Task: estimate the hybrid DFT (HSE06) result for interstitial Si (Si_{i}) in quartz (SiO2) [#154] (charge +3, spin 1/2, about C1 symmetry, nucleus: O with 2 Si at 1.60 to 1.62 Å, 3.28 Å from the atom with the most spin) (remark: this charge is never the stable one).
Answer: smallest-magnitude principal value of the ¹⁷O hyperfine tensor -4.52 MHz, ¹⁷O HFC principal value A_ii (second largest in magnitude) -4.59 MHz, largest-magnitude principal value of the ¹⁷O hyperfine tensor -10.8 MHz and core correction A_1c to the ¹⁷O Fermi-contact hyperfine coupling 1.34 MHz